[LAK] CaPt4P2 in P4_2/mnm, Ca_Pt×, 28-atom cell, chemical potentials of the pure elements (remark: doubtful: it includes the strain energy of another functional's geometry): defect formation energy = -0.57 eV